According to r²SCAN, interstitial S in cubic BAs (F-43m) (in the lowest form on its migration path) (remark: not checked against measurements) has a lowest eigenvalue of the elastic dipole tensor in charge state 0 (positive for lattice expansion) of 7.2 eV, an intermediate eigenvalue of the elastic dipole tensor in charge state 0 (positive for lattice expansion) of 11.4 eV and an elastic dipole tensor, max. principal value (q = 0, > 0 for expansion) of 42.1 eV.

At the ωB97M-V/SMD//B3LYP-D4 level, the 2nd intermediate in Si-Ge cleavage with HF2⁻(aq) as the etching species and the Si(GeH3)(OH)F-GeH3 cluster standing in for SiGe (3 further explicit waters, etchant at 1 mol/L, associative path; at this point: with the bond broken and a new group on the center) shows an IAO-derived charge of the silicon center of 1.65 e and a leaving Ge atom charge (IAO) of -0.37 e.

At the PBEsol on HSE06 geometries level, a H–Hf defect pair (H_i–Hf_Al) in theta-Al2O3 (charge +1, spin 1/2, on the Al site with 6 O at a mean 1.93 Å, about Cs symmetry, nucleus: O with 2 Al at 1.77 to 1.82 Å and 1 Hf at 2.02 Å, 2.4 Å from the atom with the most spin, mean of 2 alike) (remark: this charge is never the stable one) shows an isotropic ¹⁷O hyperfine constant A_iso of -39.0 MHz, a uniaxial hyperfine constant b of the oxygen-17 nucleus (A∥ = a + 2b) of -9.59 MHz, a ¹⁷O NQCC of -1.66 MHz and a spin density integrated over the atom's Voronoi cell of 0.067 electrons.

At the GGA-PBEsol level, the band of the Si-N stretch of NH2 bonded to Si (2 modes per cell) at the reacting site after the step N-H* + HfCl4 → N-HfCl3* + HCl on β-Si3N4(10-10) with NH2 and NH coverages of 4.5 and 4.5 nm⁻² (cell area 1.3 nm²) (remark: not checked against measurements; the product may have lower forms) shows an IR intensity per cell with the field normal to the surface of 8.8 km/mol.

At the r2SCAN+rVV10 level, ZrO2:Ga (Pca2₁, 6.25% cation-site substitution, 1.56% of O sites vacant for charge balance) (εxx = εyy = -3% referred to the polar phase's (001) plane, this phase's own lowest-energy orientation, one SQS realization, Zr30Ga2O63) (remark: not checked against measurements) shows a total energy difference with respect to the Pca2_1 ferroelectric film of -56.5 meV per formula unit.

According to r²SCAN, a freestanding NW (wire axis ∥ [110], D = 1.54 nm) of Nb (Im-3m, no. 229) (48 atoms per unit cell, T = 300 K, transport along the wire axis) (remark: not checked against measurements; magnetic here, unlike the bulk, perhaps spuriously; functionals differ widely on its moments; its moments gain little, and may vanish with more k-points) has a ballistic-limit conductance (chemical potential shift Δμ = -0.2 eV) of 12.1 G₀, a ballistic-limit conductance (chemical potential shift Δμ = -0.1 eV) of 11.1 G₀, a ballistic-limit conductance (chemical potential shift Δμ = +0.1 eV) of 13.7 G₀ and a ballistic-limit conductance (chemical potential shift Δμ = +0.2 eV) of 11.3 G₀.

According to PBEsol (partly with r2SCAN force constants) + T-matrix and Boltzmann transport, a Ce-for-In substitution (Ce_In) in Ga1 In1 O4 Zn1 (R3m, no. 160) (ordered structure, charge state +1, phonon-carrier scattering neglected, defect concentration 1×10²⁰ cm⁻³, directionally averaged) (remark: the same calculation in r2SCAN missed its lab check on dopants that give free carriers; the defect's scattering is probably a little low; the real, disordered material conducts heat much less well) has a lattice thermal conductivity (LTC) at T = 200 K of 35.4 W/(m K), a lattice thermal conductivity (LTC) at T = 400 K of 15.0 W/(m K) and a lattice thermal conductivity (LTC) at T = 600 K of 9.60 W/(m K).

According to harmonic transition-state theory on optB88-vdW//rev-vdW-DF2, the reaction Rh(C2H4)2(acac)* → Rh(C2H4)2* + acac* on Rh(111) precovered with 7.6 CO per nm² (1.57 nm² cell, acac: acetylacetonate) (remark: the same calculation in rev-vdW-DF2 missed its lab check on clean surfaces' barriers; the barrier may be far too high, as the path may not begin at the reactant's lowest pose; DFT didn't follow the whole path; may be too fast, as any rise to the separated fragments isn't counted) has a log10(k1/s⁻¹), forward step, T = 200 °C of 2.9, a log10(k1/s⁻¹), forward step, T = 300 °C of 4.9, a log10(k1/s⁻¹), forward step, T = 400 °C of 6.3 and a log10(reaction probability per collision from the gas) at 300 °C, site blocking by the layer ignored of -0.4.

At the ωB97X-D3(BJ) level, the gas-phase abstraction Ti(CH3CH(CH3)O)4 + H → Ti(CH3CH(CH3)O)3(CH3C(CH3)O) + H2 shows an entropy of reaction at 298 K and 1 bar of 26.1 J/(mol K) and a ΣZPE(products) − ΣZPE(reactants) of -9.9 kJ mol⁻¹.

At the r²SCAN level, a Zn atom (bonded to 5 O at 1.96 to 2.21 Å) in amorphous Ga-Zn oxide (Ga:Zn = 1:1) (defect-free, quenched sample 8) (remark: such values missed their lab check; a learned potential made the glass) shows a nuclear quadrupole coupling constant C_Q of ⁶⁷Zn of -23.8 MHz and an electric-field-gradient (EFG) asymmetry η of 0.67.

According to CCSD(T)//ωB97X-D3(BJ), the gas-phase dissociation GaMe(Me-amd) → GaMe + Me-amd (Me-amd: N,N'-dimethylacetamidinato) (remark: not checked against measurements) has a D_0 of 2.33 eV.

According to r2SCAN+rVV10, the band of the antisymmetric W-F stretch of F bonded to Mo and W (2 modes per cell) at the reacting site after the step WF5* → WF4* + F* (earlier: WF6 dissociates at its bond to F) on bare Mo(110) (1.1 nm² cell) (remark: such values missed their lab check in r2SCAN+rVV10; other bonds also changed, which the equation doesn't show; the product may have lower forms) has an intensity-weighted band centre (harmonic) of 514 cm^-1.